{"formula": "gaseous NbF5(OH2)", "case": "name: aquapentafluoroniobium", "xc": "ωB97M-V//ωB97X-D3(BJ)", "contribution of niobium 4d atomic orbitals to the molecular orbital holding the excess electron in the relaxed anion [%]": 70, "contribution of fluorine 2p atomic orbitals to the molecular orbital holding the excess electron in the relaxed anion [%]": 19, "proportion of the additional electron's orbital in the relaxed negative ion not described by the free atoms' occupied shells [%]": 10, "root-mean-square orbital radius r_rms of the excess electron (relaxed anion) [Å]": 1.3}
{"formula": "gaseous Nb(SiH3)F4", "case": "name: tetrafluoro(silyl)niobium", "xc": "ωB97M-V//ωB97X-D3(BJ)", "contribution of niobium 4d atomic orbitals to the molecular orbital holding the excess electron in the relaxed anion [%]": 74, "contribution of fluorine 2p atomic orbitals to the molecular orbital holding the excess electron in the relaxed anion [%]": 16, "proportion of the additional electron's orbital in the relaxed negative ion not described by the free atoms' occupied shells [%]": 7, "root-mean-square orbital radius r_rms of the excess electron (relaxed anion) [Å]": 1.4}
{"formula": "gaseous NbF2Cl", "case": "name: chlorodifluoroniobium", "xc": "ωB97M-V//ωB97X-D3(BJ)", "remark": "a ground state's spin is unsure", "contribution of niobium 4d atomic orbitals to the molecular orbital holding the excess electron in the relaxed anion [%]": 86, "contribution of fluorine 2p atomic orbitals to the molecular orbital holding the excess electron in the relaxed anion [%]": 10, "proportion of the additional electron's orbital in the relaxed negative ion not described by the free atoms' occupied shells [%]": 4, "root-mean-square orbital radius r_rms of the excess electron (relaxed anion) [Å]": 1.3}
{"formula": "gaseous NbF5(AsH3)", "case": "name: (arsine)pentafluoroniobium", "xc": "ωB97M-V//ωB97X-D3(BJ)", "contribution of niobium 4d atomic orbitals to the molecular orbital holding the excess electron in the relaxed anion [%]": 69, "contribution of fluorine 2p atomic orbitals to the molecular orbital holding the excess electron in the relaxed anion [%]": 20, "proportion of the additional electron's orbital in the relaxed negative ion not described by the free atoms' occupied shells [%]": 9, "root-mean-square orbital radius r_rms of the excess electron (relaxed anion) [Å]": 1.4}
{"formula": "gaseous NbOCl2", "case": "name: dichlorooxoniobium", "xc": "ωB97M-V//ωB97X-D3(BJ)", "remark": "a ground state's spin is unsure", "contribution of niobium 4d atomic orbitals to the molecular orbital holding the excess electron in the relaxed anion [%]": 82, "contribution of chlorine 3p atomic orbitals to the molecular orbital holding the excess electron in the relaxed anion [%]": 14, "proportion of the additional electron's orbital in the relaxed negative ion not described by the free atoms' occupied shells [%]": 4, "root-mean-square orbital radius r_rms of the excess electron (relaxed anion) [Å]": 1.5}
{"formula": "gaseous [NbCl5]2", "case": "name: niobium pentachloride dimer", "xc": "ωB97M-V//ωB97X-D3(BJ)", "contribution of niobium 4d atomic orbitals to the molecular orbital holding the excess electron in the relaxed anion [%]": 69, "contribution of chlorine 3p atomic orbitals to the molecular orbital holding the excess electron in the relaxed anion [%]": 25, "proportion of the additional electron's orbital in the relaxed negative ion not described by the free atoms' occupied shells [%]": 6, "root-mean-square orbital radius r_rms of the excess electron (relaxed anion) [Å]": 1.6}
{"formula": "gaseous Nb(NH2)5", "case": "name: pentaamidoniobium", "xc": "ωB97M-V//ωB97X-D3(BJ)", "contribution of niobium 4d atomic orbitals to the molecular orbital holding the excess electron in the relaxed anion [%]": 84, "contribution of hydrogen 1s atomic orbitals to the molecular orbital holding the excess electron in the relaxed anion [%]": 12, "proportion of the additional electron's orbital in the relaxed negative ion not described by the free atoms' occupied shells [%]": 4, "root-mean-square orbital radius r_rms of the excess electron (relaxed anion) [Å]": 1.4}
{"formula": "gaseous Nb(NH2)3", "case": "name: triamidoniobium", "xc": "ωB97M-V//ωB97X-D3(BJ)", "remark": "a ground state's spin is unsure", "contribution of niobium 4d atomic orbitals to the molecular orbital holding the excess electron in the relaxed anion [%]": 93, "contribution of hydrogen 1s atomic orbitals to the molecular orbital holding the excess electron in the relaxed anion [%]": 5, "root-mean-square orbital radius r_rms of the excess electron (relaxed anion) [Å]": 1.4}
{"formula": "gaseous NbF2Cl3", "case": "name: trichlorodifluoroniobium", "xc": "ωB97M-V//ωB97X-D3(BJ)", "contribution of niobium 4d atomic orbitals to the molecular orbital holding the excess electron in the relaxed anion [%]": 66, "contribution of chlorine 3p atomic orbitals to the molecular orbital holding the excess electron in the relaxed anion [%]": 25, "proportion of the additional electron's orbital in the relaxed negative ion not described by the free atoms' occupied shells [%]": 7, "root-mean-square orbital radius r_rms of the excess electron (relaxed anion) [Å]": 1.6}
{"formula": "gaseous NbI2", "case": "name: niobium diiodide", "xc": "ωB97M-V//ωB97X-D3(BJ)", "contribution of niobium 4d atomic orbitals to the molecular orbital holding the excess electron in the relaxed anion [%]": 78, "contribution of iodine 5p atomic orbitals to the molecular orbital holding the excess electron in the relaxed anion [%]": 18, "proportion of the additional electron's orbital in the relaxed negative ion not described by the free atoms' occupied shells [%]": 4, "root-mean-square orbital radius r_rms of the excess electron (relaxed anion) [Å]": 1.8}
{"formula": "gaseous NbCl5(AsH3)", "case": "name: (arsine)pentachloroniobium", "xc": "ωB97M-V//ωB97X-D3(BJ)", "contribution of niobium 4d atomic orbitals to the molecular orbital holding the excess electron in the relaxed anion [%]": 67, "contribution of chlorine 3p atomic orbitals to the molecular orbital holding the excess electron in the relaxed anion [%]": 27, "proportion of the additional electron's orbital in the relaxed negative ion not described by the free atoms' occupied shells [%]": 5, "root-mean-square orbital radius r_rms of the excess electron (relaxed anion) [Å]": 1.7}
{"formula": "gaseous Nb(NtBu)H", "case": "name: (tert-butylimido)hydridoniobium", "xc": "ωB97M-V//ωB97X-D3(BJ)", "remark": "a ground state's spin is unsure", "contribution of niobium 4d atomic orbitals to the molecular orbital holding the excess electron in the relaxed anion [%]": 65, "contribution of niobium 5s atomic orbitals to the molecular orbital holding the excess electron in the relaxed anion [%]": 14, "contribution of nitrogen 2p atomic orbitals to the molecular orbital holding the excess electron in the relaxed anion [%]": 5, "contribution of hydrogen 1s atomic orbitals to the molecular orbital holding the excess electron in the relaxed anion [%]": 5, "proportion of the additional electron's orbital in the relaxed negative ion not described by the free atoms' occupied shells [%]": 11, "root-mean-square orbital radius r_rms of the excess electron (relaxed anion) [Å]": 1.8}